When the orthorhombic ruthenium diboride(100) surface (14.2 Å film) is calculated with DFT (r2SCAN), the DOS near E$_F$ (about ±0.2 eV) is 0.247 states/eV per atom.

We ran DFT (LDA) on orthorhombic HfTiSi$_2$ (Pmc2$_1$, no. 26) and found that its DOS near E$_F$ (about ±0.2 eV) is 0.293 states/eV per atom.

When the orthorhombic HfTiGe$_2$Si$_2$(110) surface (F222, no. 22) (8.6 Å film) is calculated with DFT (PBEsol), the DOS near E$_F$ (about ±0.2 eV) is 0.529 states/eV per atom.

When tetragonal V$_3$B$_2$ (P4/mbm, no. 127) is calculated with DFT (PBEsol), the DOS near E$_F$ (about ±0.2 eV) is 0.369 states/eV per atom.

We ran DFT (PBE) on the (100) surface of Ca3GaAl2Sb (Imm2) (8.6 Å film) and found that its DOS near E$_F$ (about ±0.2 eV) is 0.412 states/eV per atom.

When a (100)-oriented slab of niobium trialuminide (NbAl$_3$) (about 8 Å thick, with Ga for the outermost Al) is calculated with DFT (LDA), the DOS near E$_F$ (about ±0.2 eV) is 0.668 states/eV per atom.

We ran DFT (PBE) on the tetragonal CaCO(100) surface (I4mm, no. 107) (9.0 Å film) and found that its DOS near E$_F$ (about ±0.2 eV) is 0.547 states/eV per atom.

We ran DFT (PBE) on the trigonal Fe$_2$Ni(10$\bar{1}$1) surface (P$\bar{3}$m1, no. 164) (7.9 Å film) and found that its DOS near E$_F$ (about ±0.2 eV) is 1.090 states/eV per atom, its spin polarisation near the Fermi level is -69.23 % and its maximum atom-resolved spin moment is 2.840 μB.

When a (11-20) film of CaSi2 (about 12 Å thick, with Sr for the outermost Ca) is calculated with PBEsol+D3(BJ), the DOS near E$_F$ (about ±0.2 eV) is 0.220 states/eV per atom.

We ran vdW-DF-cx on the orthorhombic TaW(010) surface (Cmmm, no. 65) (11.6 Å film) and found that its DOS near E$_F$ (about ±0.2 eV) is 0.788 states/eV per atom.

We ran DFT (r2SCAN) on the orthorhombic PtPd$_2$Ni$_3$Si$_3$(010) surface (Amm2, no. 38) (10.6 Å film) and found that its DOS near E$_F$ (about ±0.2 eV) is 0.329 states/eV per atom.

We ran PBE+D3(BJ) on the rhombohedral Sn$_4$As$_3$(10$\bar{1}$1) surface (R$\bar{3}$m, no. 166) (10.6 Å film) and found that its DOS near E$_F$ (about ±0.2 eV) is 0.368 states/eV per atom.

When a (010) slab of orthorhombic tungsten hemicarbide (W$_2$C) (Pbcn, no. 60) (6.0 Å film) is calculated with RPBE, the DOS near E$_F$ (about ±0.2 eV) is 0.633 states/eV per atom.

We ran DFT (r2SCAN) on a (100)-oriented slab of Au$_3$In (about 7 Å thick) and found that its DOS near E$_F$ (about ±0.2 eV) is 0.412 states/eV per atom.

When the trigonal Ni$_2$In$_3$(10$\bar{1}$0) surface (P$\bar{3}$m1, no. 164) (7.7 Å film) is calculated with DFT (PBE), the DOS near E$_F$ (about ±0.2 eV) is 0.522 states/eV per atom.

When LiLaBi2 (P4/nmm) is calculated with PBEsol+D3(BJ), the DOS near E$_F$ (about ±0.2 eV) is 0.310 states/eV per atom.

We ran DFT (PBE) on the D022-TiGa$_3$(100) surface (3.7 Å film) and found that its DOS near E$_F$ (about ±0.2 eV) is 0.846 states/eV per atom.

When monoclinic HfZr$_2$Se$_5$Te (Cm, no. 8) is calculated with DFT (PBE) (remark: doubtful: the average over energy may be far from the value at the Fermi level itself, and can even change the other way), the DOS near E$_F$ (about ±0.2 eV) is 0.133 states/eV per atom.

We ran DFT (PBE) on the (11-20) surface of TaNbMo3 (R3m) (4.5 Å film) and found that its DOS near E$_F$ (about ±0.2 eV) is 1.297 states/eV per atom.

We ran DFT (LDA) on the orthorhombic ScTaGe$_4$(110) surface (F222, no. 22) (4.5 Å film) and found that its DOS near E$_F$ (about ±0.2 eV) is 0.494 states/eV per atom.

We ran DFT (LDA) on a two-dimensional crystal of monoclinic HfTaSe$_4$ (P2/m, no. 10) (2 layers) (remark: doubtful) and found that its DOS near E$_F$ (about ±0.2 eV) is 0.360 states/eV per atom.

We ran DFT (PBE) on rock salt aluminium arsenide (Fm$\bar{3}$m, no. 225) and found that its DOS near E$_F$ (about ±0.2 eV) is 0.420 states/eV per atom and its Fermi-surface average of v$_F$ is 7.425 10⁵ m/s.

When the (001) surface of WMoSi4 (I41/amd) (7.8 Å film) is calculated with DFT (PBE), the DOS near E$_F$ (about ±0.2 eV) is 0.467 states/eV per atom.

When the hexagonal LiYGa$_4$(11$\bar{2}$0) surface (P$\bar{6}$m2, no. 187) (6.5 Å film) is calculated with DFT (r2SCAN), the DOS near E$_F$ (about ±0.2 eV) is 0.570 states/eV per atom.

We ran optB88-vdW on the MnP-type nickel monosilicide(001) surface (Pnma, no. 62) (5.5 Å film) and found that its DOS near E$_F$ (about ±0.2 eV) is 0.581 states/eV per atom.

When trigonal NiAuSn$_2$ (P$\bar{3}$m1, no. 164) is calculated with DFT (r2SCAN), the DOS near E$_F$ (about ±0.2 eV) is 0.455 states/eV per atom and the Fermi-surface average of v$_F$ is 7.384 10⁵ m/s.

We ran DFT (PBE) on the β-nickel monoaluminide(110) surface (12.1 Å film) and found that its DOS near E$_F$ (about ±0.2 eV) is 0.497 states/eV per atom.

We ran DFT (PBEsol) on a (100)-oriented slab of TiNbO$_4$ (about 13 Å thick ({110} on the underlying tetragonal axes), with Se for the outermost O) and found that its DOS near E$_F$ (about ±0.2 eV) is 0.497 states/eV per atom, its spin polarisation near the Fermi level is 10.86 % and its maximum atom-resolved spin moment is 0.109 μB.

When the C11b tungsten silicide(110) surface (11.4 Å film) is calculated with DFT (PBE), the DOS near E$_F$ (about ±0.2 eV) is 0.509 states/eV per atom.

When the FeB-type hafnium monosilicide(001) surface (10.4 Å film) is calculated with LDA (VWN), the DOS near E$_F$ (about ±0.2 eV) is 0.626 states/eV per atom.

When the (111) surface of Au (Fm-3m) (16.5 Å film) is calculated with DFT (PBEsol), the DOS near E$_F$ (about ±0.2 eV) is 0.304 states/eV per atom.

When the (111) surface of Cu3Ni (Pm-3m) (4.1 Å film) is calculated with AM05 (remark: doubtful), the DOS near E$_F$ (about ±0.2 eV) is 0.625 states/eV per atom.